* SiO2(101) (α-cristobalite, single SiOH: 4.9 nm⁻²), O atom (in H3HfO3; bonded to H and Hf; accepting an H bond from O; one of 3 alike) of the adsorbed product of the step O-HfCl(OH)2* + H2O → O-Hf(OH)3* + HCl (earlier: HfCl4 binds at O-H and loses Cl as HCl, then H2O replaces the grafted group's Cl with OH, releasing HCl (twice)), coverage 0.61 per nm²: r2SCAN ΔSCF on r2SCAN+rVV10 geometries (remark: its lab check passed, but had no case like this; the product may have lower forms) O 1s core ionization energy (relative to the vacuum level of the surface with no adsorbate, calibrated using one experimental peak) 537.72 eV, EB(O 1s) − EB(substrate O 1s) -0.25 eV, initial-state contribution to the O 1s core-level shift relative to the substrate peak -0.27 eV, O 1s XPS shift due to final-state effects, measured from the substrate's own peak 0.02 eV